Calculated properties

Q: What does GGA-PBEsol give for cobalt disilicide (I4/mmm, No. 139)?
A: The formation energy is -0.22 eV/atom.
Measurements on CoSi2 (Fm-3m) find a formation enthalpy of -24.6 kcal/mol (298 K).

Q: What does PET-OMat-S (machine-learned potential) give for the iridium cobalt silicide IrCo3Si4 (Pm, No. 6)?
A: The formation energy is -0.55 eV/atom.

Q: What does SevenNet-0 (machine-learned potential) give for the sodium tantalum niobium sulfide Na2TaNbS6 (R3, No. 146)?
A: The formation energy is -0.91 eV/atom.

Task: estimate the GGA-PBE result for MgZnSc4O8 (F-43m).
Answer: formation energy -3.10 eV/atom

Task: estimate the GGA-PBEsol result for ZrTaCN (P4/mmm, No. 123).
Answer: formation energy -1.13 eV/atom

Q: What does GGA-PBEsol give for the calcium zirconium nickel oxide Ca2Zr2Ni3O8 (I4/mmm, No. 139)?
A: The formation energy is -2.04 eV/atom.

Q: What does GGA-PBE give for SiGeO4 (Cmmm)?
A: The formation energy is -2.09 eV/atom.

Q: What does rev-vdW-DF2 give for Nb2PtS2Se4 (P3m1, No. 156)?
A: The formation energy is -0.74 eV/atom.

Task: estimate the PET-OMat-S (machine-learned potential) result for CSi5 (P3m1, No. 156).
Answer: formation energy 0.26 eV/atom

Task: estimate the PBE+D3(BJ) result for Li2Si2O5 (I41/a) (remark: doubtful: it includes the strain energy of another functional's geometry).
Answer: formation energy -2.59 eV/atom
As measured, Li2Si2O5 (phase not stated) has a formation enthalpy of -2560.9 kJ/mol (single crystal, 298.15 K, solution calorimetry).

Q: What does LDA give for NbHf3Se2Te6 (P3m1, No. 156) (remark: doubtful: it includes the strain energy of another functional's geometry)?
A: The formation energy is -0.70 eV/atom.

Task: estimate the SevenNet-0 (machine-learned potential) result for the hafnium zirconium oxide Hf3ZrO8 (Pmm2, No. 25).
Answer: formation energy -3.48 eV/atom